Computed values

1. gas-phase ligand exchange Ir(Me-amd)(CO)2 + BH3 → IrH(CO)2 + BH2N(C(CH3)(NCH3))(CH3), Me-amd: N,N'-dimethylacetamidinate: ωB97M-V//ωB97X-D3(BJ) (remark: not checked against measurements) singlet TS enthalpy at 298 K with respect to the isolated reactants (step 1 of 2) -101.5 kJ/mol
2. breithauptite (NiSb) (space group P63/mmc): TASK (remark: not checked against measurements) a-axis ρ₀λ figure of merit in the constant-mean-free-path approximation 9.90 ×10⁻¹⁶ Ω m², (ρ₀λ)_c, constant mean free path 10.4 ×10⁻¹⁶ Ω m², orientation-averaged ρ₀λ figure of merit in the constant-mean-free-path approximation 10.1 ×10⁻¹⁶ Ω m²
3. scandium trialuminide (Al3Sc) (space group No. 221), isolated 1.02 nm thick (100) slab, 5 atomic layers thick, Al-terminated top and bottom, top side covered with 6 ordered Cl adatoms per nm²: PBEsol on rescaled r2SCAN geometries (remark: this method missed its lab check on elements' work functions) average work function of the top and bottom surfaces 4.22 eV
4. gallium(III) nitride (GaN) (space group No. 216), ISF lying in the (111) plane: LDA on r2SCAN geometries fault energy per unit area -42.8 mJ/m²
5. gas-phase ionizing electron–GeH2(SiH3) collision yielding H + GeH(SiH3)⁺ + 2e with the ion in a rearranged structure: ωB97M-V//ωB97X-D3(BJ) (remark: not checked against measurements) reaction threshold energy from thermochemistry at 0 K 10.41 eV
6. bare W(110) slab, reaction Ta(NtBu)(NMe2)3 → C10H26N4Ta* + H* (by C-H scission; Ta(NtBu)(NMe2)3 = (tert-butylimido)tris(dimethylamido)tantalum), supercell area 1.13 nm², p_gas = 10 Pa: transition-state theory on rev-vdW-DF2//r2SCAN+rVV10 (remark: this method missed its lab check on sticking probabilities; with estimated vibrations) log10 of the net rate per site in s⁻¹ at 150 °C, for this reaction in the absence of competing ones 4.1, log10 of the net rate per site in s⁻¹ at 250 °C, for this reaction in the absence of competing ones 4.1, log10 of the net rate per site in s⁻¹ at 350 °C, for this reaction in the absence of competing ones 4.0, log10 of the net rate per site in s⁻¹ at 450 °C, for this reaction in the absence of competing ones 4.0
7. monoclinic hafnia (space group No. 14), interstitial manganese atom, in the lowest-lying minimum on its diffusion path: HSE06 (remark: not checked against measurements) relaxation volume in charge state +2 with the Fermi level at the valence band maximum 7.0 Å^3, relaxation volume at charge +2, Fermi level at the bottom of the conduction band 7.1 Å^3
8. Ni segregated to the Σ11 (113)[1-10] symmetric tilt GB in face-centred cubic Cu, replacing Cu, 4.72 solute atoms per nm²: r2SCAN + Landauer transport (remark: this method missed its lab check on pure metals' clean boundaries; the solute hardly binds there; the solute's site lies off the boundary plane; may not be converged) solute contribution to the specific grain boundary resistance 0.067 fΩ m², resistance–area product (RA) 0.132 fΩ m², mean electron reflectance 13.0 %, ballistic Landauer conductance per unit area 0.9865 ×10¹⁵ S/m²
9. Si–O bond cleavage in Si(OH)3-OSn(OH)3 (tin silicate cluster model) by HF2⁻ in aqueous solution, 3 extra explicit H2O, [etchant] = 1 M, associative pathway: LC-ωPBE-D3(BJ)/SMD//B3LYP-D4 (remark: this method missed its lab check; the change with temperature is unreliable; the metal has fewer neighbors than in many solids, so may react far more easily than its film; the metal may hold too few waters; forms with a further bridge, which can be much lower, were left out) log10(k_Eyring/s⁻¹) per bond at 80 °C with 1 mol/L etchant 6.0
10. beta-gallium(III) oxide, complex of nitrogen substituting for oxygen and the oxygen vacancy, charge -1, on the O site with 3 Ga at 1.84 to 1.94 Å and the O site with 4 Ga at 1.87 to 2.07 Å, atom: O with 4 Ga at 1.85 to 2.14 Å, 2.7 Å from the defect: PBEsol ΔSCF on r2SCAN geometries (remark: such values missed their lab check) O 1s core-level shift relative to the same site in the perfect crystal -0.61 eV, O 1s binding energy minus its site-averaged value in the defect-free lattice -0.50 eV
11. a Si dangling bond (backed by three C) with added SH near the interface of SiO2 on the polar faces of 4H-SiC, 0.8 Å into the 4H-SiC from interface 1, the Si face, (0001), of 4H-SiC against SiO2: HSE06 (remark: one site in one model; the site was built around H, so may be tight; a lower structure may be missing; the passivant also bonds to other atoms; not checked against measurements) SH binding energy (positive = bound) vs. the free radical, charge state 0 before and after 1.71 eV, binding energy (positive if bound) relative to a free SH radical (Fermi level at mid-gap of 4H-SiC) 1.56 eV, binding energy (positive if bound) relative to a free SH radical (Fermi level at the CBM of 4H-SiC) 1.63 eV
12. the aqueous reaction NH3 + Zr(OH)3(OZr(OH)3) → Zr(OH)3(NH2) + Zr(OH)4, undissociated molecules at 1 mol/L in pure water, no explicit solvent: ωB97M-V/SMD//B3LYP-D4 (remark: checked against only a few measurements) Gibbs free energy change for the reaction at 25 °C 69.9 kJ/mol, electronic reaction energy ΔE 77.8 kJ/mol
13. 4H-SiC(0001) surface with each topmost Si atom terminated by one H atom, etch step (*C)2SiF2 + HF(g) → (*C)SiF3 + *CH (HF breaking the Si-C back bond; once the site has reacted with 1 HF), supercell cross-section 0.98 nm²: transition-state theory on HSE06-D3(BJ)//r2SCAN+rVV10 (remark: r2SCAN+rVV10 missed its lab check on barriers; on the hexagonally stacked one of this polytype's two terraces) log₁₀[r(1 Torr, 25 °C)/s⁻¹] for reaction from the gas phase (r per free site) -30.5, log₁₀[r(1 Torr, 250 °C)/s⁻¹] for reaction from the gas phase (r per free site) -16.4, log₁₀[r(1 Torr, 600 °C)/s⁻¹] for reaction from the gas phase (r per free site) -8.8, log10 of the forward rate constant (s⁻¹) at 25 °C, starting from the adsorbed reactant -24.4, log10 of the forward rate constant (s⁻¹) at 250 °C, starting from the adsorbed reactant -9.2
14. a-In–Ga–Zn–O with cation ratio In:Ga:Zn = 1:3:6, Ga atom (bonded to 4 O; 2.48 Å from the defect) at an O vacancy holding two H (charge 0; as two H on metals; the missing O was bonded to 1 In, 1 Ga and 2 Zn; nearest metals Ga at 1.8 Å, Zn at 1.8 Å, Zn at 2.5 Å, In at 2.9 Å and Zn at 3.5 Å): HSE06 on r2SCAN geometries (remark: such values missed their lab check; a learned potential made the glass; includes a lasting rearrangement of the glass; the sign means little, as η is near 1) gallium-71 quadrupolar coupling C_Q -17.7 MHz
15. cleavage of bromine from surface-bound SiH3Br, with SiH3 and Br both staying adsorbed, on NbSi2(10-12) terminated by silicon: harmonic transition-state theory on rev-vdW-DF2 (remark: this method missed its lab check on barriers; it probably has a faster way to split) log10 k_f(200 °C) in s⁻¹ 11.5, log10 k_f(300 °C) in s⁻¹ 11.7, log10 k_f(400 °C) in s⁻¹ 11.8, log10 of the reverse rate constant in s⁻¹ at 300 °C, per site at unit coverages 5.3, log10 of the reaction probability per gas-surface collision at 300 °C 0.0
16. wurtzite-type AlN with gadolinium substituted on 16.7% of the cation sites, (0001) film, -2% biaxial strain, one Al40Gd8N48 SQS: r2SCAN+rVV10 (remark: this method missed its lab check) optical dielectric constant normal to the c-axis 4.84, optical dielectric constant along the c-axis 4.99
17. Pd2Al3 (space group P-3m1), interstitial Pd: r²SCAN (remark: not checked against measurements) migration volume in the basal plane 3.6 Å^3, Vineyard attempt frequency in the basal plane 18 THz, magnitude of the imaginary frequency at the saddle point for basal-plane migration 2.3 THz
18. beta-silicon nitride, silicon-on-nitrogen antisite, on N bonded to 3 Si at 1.73 Å on average, magnetization 1 μB per cell at charge +2 and 0 μB per cell at charge +1: DD-r2SCAN total mass-weighted distortion ΔQ (+2/+1) 1.18 amu^½ Å, largest single-atom relaxation between charge states +2 and +1 0.12 Å
19. freestanding (111)-oriented film of cubic ZrO2 (P-43m, 5 cation layers thick), 2 H2O adsorbed on each surface per 45 Å² cell: r2SCAN+rVV10 (remark: not checked against measurements; the film left that phase as it relaxed, and what it became depends on the search; sensitive to the arrangement of H) mean d(M–O_3c) on the higher-E_vac face 2.14 Å, avg. O Bader charge (bound to 3 cations, higher-E_vac face) -1.32 e, mean d(M–O_4c) on the higher-E_vac face 2.26 Å, avg. O Bader charge (bound to 4 cations, higher-E_vac face) -1.35 e, avg. bond length of OH bound to 1 cation (higher-E_vac face) 2.01 Å, average Bader charge of OH bonded to 1 cation on the surface with the higher vacuum level -0.65 e
20. AlH(CH3)Cl* dissociation into AlHCl* and CH3* on the Al/Ir-terminated IrAl(110) surface: optB88-vdW//rev-vdW-DF2 (remark: this method puts whole depositions too far uphill; a bond is so stretched that an adsorbate may be little more than its pieces) reaction energy for separately adsorbed reactants and products 0.16 eV
21. elementary step CH3NCCH2* + O* → CH3NCCH* + OH* on Ru(10-11): optB88-vdW//rev-vdW-DF2 (remark: the same calculation in rev-vdW-DF2 missed its lab check) activation barrier from reactants adsorbed at infinite separation 1.53 eV
22. Σ55 (756)[11-2] symmetric tilt grain boundary in fcc Ir: PBEsol + Landauer transport (remark: the same calculation in r2SCAN missed its lab check) resistance–area product (RA) 0.454 fΩ m², mean electron reflectance 46.7 %, ballistic Landauer conductance per unit area 1.030 ×10¹⁵ S/m²
23. a-In–Ga–Zn–O with cation ratio In:Ga:Zn = 1:2:1, In atom (bonded to 5 O at 2.09 to 2.24 Å), defect-free quenched configuration #3: r2SCAN with semicore states (remark: such values missed their lab check, which had only other elements; a learned potential made the glass) ¹¹⁵In nuclear quadrupole coupling constant (C_Q) 243 MHz
24. α-Al2O3 (space group R-3c), vacancy of Al, charge 0, spin 3/2, about C3 symmetry, nucleus: O with 3 Al at 1.76 to 1.86 Å, 2.81 Å from the atom with the most spin, mean of 3 alike: DD-PBE0 on HSE06 geometries (remark: the ground state is unsure) isotropic part of the ¹⁷O hyperfine tensor -1.01 MHz, ¹⁷O axial hyperfine parameter b with A∥ = a + 2b -1.22 MHz, ¹⁷O quadrupole coupling constant 2.85 MHz, ∫(ρ↑ − ρ↓) dV over the atom's Voronoi cell 0.018 electrons